Computed values

revPBE+D3 run on hexagonal Ti3GeC2 (space group #194) finished: polycrystalline shear modulus G = 150 GPa, E_iso = 358 GPa, Poisson's ratio (polycrystalline average) = 0.197, C11 = 390 GPa, C12 = 97.3 GPa, C13 = 108 GPa [experiment: shear modulus 142 GPa, Young's modulus 323 GPa (ceramic), Poisson's ratio 0.196 (polycrystal, 298 K, resonant ultrasound spectroscopy)]